Computed values

## reaction Al(hfac)(CH3)* → Al(hfac)* + CH3* on Ru(0001), hfac: hexafluoroacetylacetonate
harmonic transition-state theory on optB88-vdW//rev-vdW-DF2 results
remark: the same calculation in rev-vdW-DF2 missed its lab check on barriers
log10 of the forward rate constant in s⁻¹ (200 °C): 2.0
log10 of the forward rate constant in s⁻¹ (300 °C): 3.7
log10 of the forward rate constant in s⁻¹ (400 °C): 4.9
log10 of the backward rate constant in s⁻¹ (300 °C, per site at unit coverages): 6.8

## the reaction SiH2CH3* → CH3* + SiH2* on Si-terminated Mo5Si3(110)
harmonic transition-state theory on rev-vdW-DF2 results
remark: this method missed its lab check on barriers
log10 of the forward rate constant in s⁻¹ (200 °C): -6.0
log10 of the forward rate constant in s⁻¹ (300 °C): -2.8
log10 of the forward rate constant in s⁻¹ (400 °C): -0.5
log10 of the backward rate constant in s⁻¹ (300 °C, per site at unit coverages): 1.4

## C-O bond scission in adsorbed CO to give C* + O* on N/Ti-terminated TiN(100)
harmonic transition-state theory on r2SCAN+rVV10//rev-vdW-DF2 results
remark: the same calculation in rev-vdW-DF2 missed its lab check on barriers
log10 of the forward rate constant in s⁻¹ (200 °C): -4.2
log10 of the forward rate constant in s⁻¹ (300 °C): -1.5
log10 of the forward rate constant in s⁻¹ (400 °C): 0.4
log10 of the backward rate constant in s⁻¹ (300 °C, per site at unit coverages): 2.6
log10 of the reaction probability per collision from the gas (300 °C): -9.1

## the reaction Al(CH3)2Cl* → Al(CH3)Cl* + CH3* on Mo(111)
harmonic transition-state theory on optB88-vdW//rev-vdW-DF2 results
remark: the same calculation in rev-vdW-DF2 missed its lab check on barriers
log10 of the forward rate constant in s⁻¹ (200 °C): 7.0
log10 of the forward rate constant in s⁻¹ (300 °C): 7.9
log10 of the forward rate constant in s⁻¹ (400 °C): 8.5
log10 of the backward rate constant in s⁻¹ (300 °C, per site at unit coverages): 8.5
log10 of the reaction probability per collision from the gas (300 °C): 0.0

## the reaction Al(CH3)3* → Al(CH3)2* + CH3* on Ni(111)
harmonic transition-state theory on rev-vdW-DF2 results
remark: this method missed its lab check on barriers; it probably has a faster way to split; no saddle, as the path falls straight to the products
log10 of the forward rate constant in s⁻¹ (200 °C): 12.9
log10 of the forward rate constant in s⁻¹ (300 °C): 12.8
log10 of the forward rate constant in s⁻¹ (400 °C): 12.6
log10 of the backward rate constant in s⁻¹ (300 °C, per site at unit coverages): 8.9
log10 of the reaction probability per collision from the gas (300 °C): 0.0

## reaction Rh(EtCp)(cod)* + O* → Rh(cyclo[CCH2CH2CHCHCH2CH2CH])(EtCp)* + OH* on Rh(211), cod: 1,5-cyclooctadiene
harmonic transition-state theory on rev-vdW-DF2 results
remark: this method missed its lab check on barriers; the barrier may be far too high, as the path may not begin at the reactant's lowest pose
log10 of the forward rate constant in s⁻¹ (200 °C, per site at unit coverages): 4.8
log10 of the forward rate constant in s⁻¹ (300 °C, per site at unit coverages): 6.1
log10 of the forward rate constant in s⁻¹ (400 °C, per site at unit coverages): 7.0
log10 of the backward rate constant in s⁻¹ (300 °C, per site at unit coverages): 0.8

## *MoF<sub>6</sub> + *SiCl<sub>3</sub> → *MoF<sub>5</sub> + *SiCl<sub>3</sub>F on Si-terminated Mo<sub>3</sub>Si(110)
harmonic transition-state theory on RPBE//rev-vdW-DF2 results
remark: the saddle is only one stage's, and another may be higher; DFT didn't follow the whole path
log10 of the forward rate constant in s⁻¹ (200 °C, per site at unit coverages): -7.9
log10 of the forward rate constant in s⁻¹ (300 °C, per site at unit coverages): -4.6
log10 of the forward rate constant in s⁻¹ (400 °C, per site at unit coverages): -2.4
log10 of the backward rate constant in s⁻¹ (300 °C, per site at unit coverages): -4.4

## CNH* dissociation into NH* and C* on the Si-terminated PtSi(011) surface (lattice parameters b < a < c)
harmonic transition-state theory on r2SCAN+rVV10//rev-vdW-DF2 results
remark: the same calculation in rev-vdW-DF2 missed its lab check on barriers; the surface itself rearranges
log10 of the forward rate constant in s⁻¹ (200 °C): -13.3
log10 of the forward rate constant in s⁻¹ (300 °C): -9.0
log10 of the forward rate constant in s⁻¹ (400 °C): -6.0
log10 of the backward rate constant in s⁻¹ (300 °C, per site at unit coverages): -0.7

## reaction Ir(acac)(CO)2* + O* → Ir(acac)(CO)* + CO2* on Ir(111) precovered with 5.0 O per nm², 1.61 nm² cell, acac: acetylacetonate
harmonic transition-state theory on RPBE//rev-vdW-DF2 results
remark: the barrier may be too high, as the path starts above the reactants' lowest state; the barrier may be too low, as DFT didn't follow the whole path; DFT didn't follow the whole path; may be too fast, as any rise to the separated fragments isn't counted
log10 of the forward rate constant in s⁻¹ (200 °C, per site at unit coverages): -12.9
log10 of the forward rate constant in s⁻¹ (300 °C, per site at unit coverages): -8.7
log10 of the forward rate constant in s⁻¹ (400 °C, per site at unit coverages): -5.7

## the reaction CH3CH* → CH3* + CH* on Si-terminated hexagonal MoSi2(10-11)
harmonic transition-state theory on optB88-vdW//rev-vdW-DF2 results
remark: the same calculation in rev-vdW-DF2 missed its lab check on barriers
log10 of the forward rate constant in s⁻¹ (200 °C): -5.4
log10 of the forward rate constant in s⁻¹ (300 °C): -2.1
log10 of the forward rate constant in s⁻¹ (400 °C): 0.2
log10 of the backward rate constant in s⁻¹ (300 °C, per site at unit coverages): -3.0

## reaction Al(iPr-amd)(C2H5)* → Al(iPr-amd)* + C2H5* on Al/Co-terminated CoAl(110), iPr-amd: N,N'-diisopropylacetamidinate
harmonic transition-state theory on RPBE//rev-vdW-DF2 results
log10 of the forward rate constant in s⁻¹ (200 °C): 13.0
log10 of the forward rate constant in s⁻¹ (300 °C): 13.1
log10 of the forward rate constant in s⁻¹ (400 °C): 13.1
log10 of the backward rate constant in s⁻¹ (300 °C, per site at unit coverages): 5.6

## AlH<sub>2</sub>(CH<sub>2</sub>CHCH<sub>2</sub>)(ads) → AlH<sub>2</sub>(ads) + CH<sub>2</sub>CHCH<sub>2</sub>(ads) on mixed-terminated (Al/Rh) RhAl(110)
harmonic transition-state theory on r2SCAN+rVV10//rev-vdW-DF2 results
remark: the same calculation in rev-vdW-DF2 missed its lab check on barriers
log10 of the forward rate constant in s⁻¹ (200 °C): 7.4
log10 of the forward rate constant in s⁻¹ (300 °C): 7.9
log10 of the forward rate constant in s⁻¹ (400 °C): 8.4
log10 of the backward rate constant in s⁻¹ (300 °C, per site at unit coverages): 8.2
log10 of the reaction probability per collision from the gas (300 °C): 0.0

## CH<sub>3</sub>CH<sub>2</sub>C* → CH<sub>3</sub>CHC* + H* on the Sc/Si-terminated ScSi(010) surface (lattice constants c < a < b)
harmonic transition-state theory on r2SCAN+rVV10//rev-vdW-DF2 results
remark: the same calculation in rev-vdW-DF2 missed its lab check on barriers; the program warned about an electronic state
log10 of the forward rate constant in s⁻¹ (200 °C): 7.1
log10 of the forward rate constant in s⁻¹ (300 °C): 8.1
log10 of the forward rate constant in s⁻¹ (400 °C): 8.9

## reaction Ni(Me-amd)2* + H* → Ni(Me-amd)* + HMe-amd* on Ni/Si-terminated NiSi(111), HMe-amd: N,N'-dimethylacetamidine, Me-amd: N,N'-dimethylacetamidinate
harmonic transition-state theory on r2SCAN+rVV10//rev-vdW-DF2 results
remark: the same calculation in rev-vdW-DF2 missed its lab check on barriers
log10 of the forward rate constant in s⁻¹ (200 °C, per site at unit coverages): -5.8
log10 of the forward rate constant in s⁻¹ (300 °C, per site at unit coverages): -2.3
log10 of the forward rate constant in s⁻¹ (400 °C, per site at unit coverages): 0.1
log10 of the backward rate constant in s⁻¹ (300 °C, per site at unit coverages): -9.7

## reaction Ta((CH3)3CN)(N(CH3)2)2(NH2)* → Ta((CH3)3CN)(N(CH3)2)2(NH)* + H* on N-terminated ε-TaN(10-11)
harmonic transition-state theory on RPBE//rev-vdW-DF2 results
log10 of the forward rate constant in s⁻¹ (200 °C): 11.6
log10 of the forward rate constant in s⁻¹ (300 °C): 12.2
log10 of the forward rate constant in s⁻¹ (400 °C): 12.6
log10 of the backward rate constant in s⁻¹ (300 °C, per site at unit coverages): -8.0

## reaction SiF* + H* → HF* + Si* on Ru/Si-terminated CsCl-type RuSi(110)
harmonic transition-state theory on RPBE//rev-vdW-DF2 results
log10 of the forward rate constant in s⁻¹ (200 °C, per site at unit coverages): -9.0
log10 of the forward rate constant in s⁻¹ (300 °C, per site at unit coverages): -5.2
log10 of the forward rate constant in s⁻¹ (400 °C, per site at unit coverages): -2.6
log10 of the backward rate constant in s⁻¹ (300 °C, per site at unit coverages): 7.9

## dissociation of adsorbed WI<sub>3</sub> into adsorbed WI<sub>2</sub> and I on W(110)
harmonic transition-state theory on r2SCAN+rVV10//rev-vdW-DF2 results
remark: the same calculation in rev-vdW-DF2 missed its lab check on barriers; a bond is so stretched that an adsorbate may be little more than its pieces
log10 of the forward rate constant in s⁻¹ (200 °C): 9.0
log10 of the forward rate constant in s⁻¹ (300 °C): 9.6
log10 of the forward rate constant in s⁻¹ (400 °C): 10.0
log10 of the backward rate constant in s⁻¹ (300 °C, per site at unit coverages): 5.4

## *CH<sub>3</sub>N(CH)CH<sub>2</sub>CH<sub>2</sub>N(CH<sub>3</sub>)CH<sub>3</sub> → *CH<sub>3</sub>N(C)CH<sub>2</sub>CH<sub>2</sub>N(CH<sub>3</sub>)CH<sub>3</sub> + *H on the Al/Ni-terminated NiAl(110) facet
harmonic transition-state theory on rev-vdW-DF2 results
remark: this method missed its lab check on barriers
log10 of the forward rate constant in s⁻¹ (200 °C): 6.9
log10 of the forward rate constant in s⁻¹ (300 °C): 8.2
log10 of the forward rate constant in s⁻¹ (400 °C): 9.1
log10 of the backward rate constant in s⁻¹ (300 °C, per site at unit coverages): 5.6

## reaction Cu(acac)2* → Cu(CH3C(O)CHC(CH2)O)(acac)* + H* on Al-terminated θ-CuAl2(001) precovered with 1.1 acac per nm², 1.83 nm² cell, acac: acetylacetonate
harmonic transition-state theory on rev-vdW-DF2 results
remark: this method missed its lab check on clean surfaces' barriers; it may split as it lands; may be too fast, as any rise to the separated fragments isn't counted
log10 of the forward rate constant in s⁻¹ (200 °C): 4.0
log10 of the forward rate constant in s⁻¹ (300 °C): 5.4
log10 of the forward rate constant in s⁻¹ (400 °C): 6.4

## cleavage of bromine from surface-bound SiBrI, with SiI and Br both staying adsorbed, on C54-TiSi<sub>2</sub>(111) terminated by silicon
harmonic transition-state theory on r2SCAN+rVV10//rev-vdW-DF2 results
remark: the same calculation in rev-vdW-DF2 missed its lab check on barriers; the saddle has no imaginary mode on a rigid slab
log10 of the forward rate constant in s⁻¹ (200 °C): 6.9
log10 of the forward rate constant in s⁻¹ (300 °C): 7.8
log10 of the forward rate constant in s⁻¹ (400 °C): 8.5
log10 of the backward rate constant in s⁻¹ (300 °C, per site at unit coverages): 7.9

## SiI<sub>2</sub>OC(CH<sub>3</sub>)(CHC(CH<sub>3</sub>)(O))* → SiIOC(CH<sub>3</sub>)(CHC(CH<sub>3</sub>)(O))* + I* on Si-terminated CoSi<sub>2</sub>(111)
harmonic transition-state theory on r2SCAN+rVV10//rev-vdW-DF2 results
remark: the same calculation in rev-vdW-DF2 missed its lab check on barriers
log10 of the forward rate constant in s⁻¹ (200 °C): 12.2
log10 of the forward rate constant in s⁻¹ (300 °C): 12.2
log10 of the forward rate constant in s⁻¹ (400 °C): 12.2
log10 of the backward rate constant in s⁻¹ (300 °C, per site at unit coverages): 9.1

## cyclo[CH(CH<sub>2</sub>CH<sub>3</sub>)CH<sub>2</sub>CH<sub>2</sub>CH<sub>2</sub>CH<sub>2</sub>]* ⟶ cyclo[C(CH<sub>2</sub>CH<sub>3</sub>)CH<sub>2</sub>CH<sub>2</sub>CH<sub>2</sub>CH<sub>2</sub>]* + H* on RuAl(100) with Al termination
harmonic transition-state theory on optB88-vdW//rev-vdW-DF2 results
remark: the same calculation in rev-vdW-DF2 missed its lab check on barriers
log10 of the forward rate constant in s⁻¹ (200 °C): -4.4
log10 of the forward rate constant in s⁻¹ (300 °C): -1.6
log10 of the forward rate constant in s⁻¹ (400 °C): 0.5
log10 of the backward rate constant in s⁻¹ (300 °C, per site at unit coverages): -0.2
log10 of the reaction probability per collision from the gas (300 °C): -12.6

## reaction Ti(CH3)2Cp2* + H* → Ti(CH3)Cp2* + CH4* on Al-terminated Al3Ti(110)
harmonic transition-state theory on r2SCAN+rVV10//rev-vdW-DF2 results
remark: the same calculation in rev-vdW-DF2 missed its lab check on barriers; may include the slab's own magnetism
log10 of the forward rate constant in s⁻¹ (200 °C, per site at unit coverages): 0.5
log10 of the forward rate constant in s⁻¹ (300 °C, per site at unit coverages): 2.8
log10 of the forward rate constant in s⁻¹ (400 °C, per site at unit coverages): 4.5
log10 of the backward rate constant in s⁻¹ (300 °C, per site at unit coverages): -5.5

## the reaction Mo(N(CH3)2)2* + H* → Mo(N(CH3)2)* + HN(CH3)2* on Mo/N-terminated β-Mo2N(001)
harmonic transition-state theory on RPBE//rev-vdW-DF2 results
remark: the saddle is only one stage's, and another may be higher; DFT didn't follow the whole path
log10 of the forward rate constant in s⁻¹ (200 °C, per site at unit coverages): -4.4
log10 of the forward rate constant in s⁻¹ (300 °C, per site at unit coverages): -1.3
log10 of the forward rate constant in s⁻¹ (400 °C, per site at unit coverages): 0.9
log10 of the backward rate constant in s⁻¹ (300 °C, per site at unit coverages): 6.3